Computed values

1. InGaZnO4 (amorphous, bare surface), C atom (in C5H5Mg; bonded to H and 2 C, and to Zn of the surface) of reacted MgCp2 (split into C5H5Mg (on O and Zn) and C5H5 (on In)), 0.86 nm⁻² coverage: r2SCAN on r2SCAN+rVV10 geometries (remark: one small patch, and a learned potential made the glass; other products may be lower) ground-state Bader charge of C -0.29 e, Q_Bader of C (final state, incl. core-hole charge) -1.32 e, adsorbate's uptake of Bader electrons in response to core ionisation (overstates the charge transfer) 0.25
2. amorphous SiO2 slab bearing 4.1 OH per square nanometer of surface, band of the bend of OH bonded to Si (the highest in wavenumber of 4 such; one mode per cell) at the reacting site before the step O-H* + HfCl4 → O-HfCl3* + HCl, 1.5 nm² per periodic cell: r2SCAN+rVV10 (remark: not checked against measurements; one small patch, and a learned potential made the glass) out-of-plane IR intensity per cell 8.0 km/mol